Computed values

| Crystal | Space group | System | Method | Remark | Result |
|---|---|---|---|---|---|
| CuZn₃O₄ | C2/m, #12 | - | DFT (r2SCAN) | - | net spin moment 0.1 μB per atom |
| BaCdAsF | P4/nmm, #129 | under uniaxial strain of +1% in the [001] direction | rev-vdW-DF2 | - | harmonic mean of the directional hole effective masses 0.355 mₑ; strain energy 0.294 meV per atom; axial stress under uniaxial loading (tensile positive) 0.399 GPa |
| Ir₂CoAl | P3m1, #156 | - | PET-OMat-S (machine-learned potential) | without LO-TO splitting | highest optical phonon frequency at Γ 369 cm⁻¹ |
| NbNiSi | F4̄3m, #216 | - | DFT (r2SCAN) | - | N(E) within ~0.2 eV of EF 0.836 states/eV per atom; average vF 3.438 10⁵ m/s |
| Ga2SbCl | P-6m2 | - | PET-MAD-S 1.6 (machine-learned potential) | doubtful: it includes the strain energy of another functional's geometry | E_form -0.2 eV per atom |
| MoSiAs | P4/nmm, #129 | - | DFT (PBEsol) | - | mean atomic volume 15 Å³ per atom |
| AlBN2 | Pmm2 | - | TPSS | - | electron effective mass m* 0.47 mₑ |
| Cu3TeS3Cl | R3m | -0.8% biaxial strain in the (10-10) plane | PW91 | doubtful | harmonic mean of the directional hole effective masses 0.922 mₑ |
| Zn2PbSn | Pm | - | revPBE | - | N(E) within ~0.2 eV of EF 0.408 states/eV per atom; average vF 10.95 10⁵ m/s |
| ordered ZrGe₀.₅Si₀.₅O₄ | C2/m, #12 | - | DFT (PBEsol) | - | harmonic mean of the directional hole effective masses 1.736 mₑ |
| NbVN₂ | P3m1, #156 | under uniaxial strain of +2% in the [11̄00] direction | DFT (PBEsol) | doubtful: the average over energy may be far from the value at the Fermi level itself, and can even change the other way | N(E) within ~0.2 eV of EF 0.574 states/eV per atom |
| ordered Hg₀.₄Zn₀.₆Se₀.₂Te₀.₈ | Imm2, #44 | (001) biaxial strain, ε = +1.5% | Stillinger-Weber (force field) | - | mean atomic volume 30 Å³ per atom |